Simulation summary

crystal; space group; system; functional; result
hexagonal Y3CuSiSe7; P6_3; at T = 600 K; r²SCAN; "phonon frequency at which cumulative κ_lat reaches 50% of the total 36 1/cm; phonon frequency at which cumulative κ_lat reaches 90% of the total 112 1/cm"
tetragonal Zn2VO(PO4)2; I4cm; -; r²SCAN+U; "root-mean-square displacement of Zn along one axis at 0 K 0.045 Å; root-mean-square displacement of V along one axis at 0 K 0.043 Å; root-mean-square displacement of P along one axis at 0 K 0.042 Å; root-mean-square displacement of O along one axis at 0 K 0.065 Å"